{"formula": "HfRhCuIn", "sg": "F-43m", "xc": "r2SCAN", "bulk modulus B0 [GPa]": 161}
{"formula": "Y4HfP5", "sg": "I4/mmm", "xc": "r2SCAN", "bulk modulus B0 [GPa]": 100}
{"formula": "Mn3VO8", "sg": "Cmc2_1", "xc": "r2SCAN+U", "bulk modulus B0 [GPa]": 152}
{"formula": "Co2GaAl", "sg": "P4/mmm", "xc": "r2SCAN", "bulk modulus B0 [GPa]": 176}
{"formula": "Cs2V4O9", "sg": "I-42d", "xc": "r2SCAN+U", "bulk modulus B0 [GPa]": 43}
{"formula": "ZrTiFe", "sg": "Imma", "xc": "r2SCAN", "bulk modulus B0 [GPa]": 109}
{"formula": "Zr2Pd3Cu2", "sg": "C2/m", "xc": "r2SCAN", "bulk modulus B0 [GPa]": 159}
{"formula": "ErMo2SbO9", "sg": "C2/c", "xc": "r2SCAN", "bulk modulus B0 [GPa]": 56}
{"formula": "Zr2Co12P7", "sg": "P-6", "xc": "r2SCAN", "bulk modulus B0 [GPa]": 232}
{"formula": "HfZrCN", "sg": "R3m", "xc": "r2SCAN", "bulk modulus B0 [GPa]": 255}
{"formula": "MoCrRh2", "sg": "I4/mmm", "xc": "r2SCAN", "bulk modulus B0 [GPa]": 228}
{"formula": "Fe4Ge", "sg": "P-1", "xc": "r2SCAN", "bulk modulus B0 [GPa]": 167}
{"formula": "ZrTi2Ru", "sg": "Immm", "xc": "r2SCAN", "bulk modulus B0 [GPa]": 141}
{"formula": "La2PtAg", "sg": "P2_1/m", "xc": "r2SCAN", "bulk modulus B0 [GPa]": 66}
{"formula": "Sc2HfZrAs4", "sg": "P2/m", "xc": "r2SCAN", "bulk modulus B0 [GPa]": 109}
{"formula": "Y3Ni2In3", "sg": "P-62m", "xc": "r2SCAN", "bulk modulus B0 [GPa]": 78}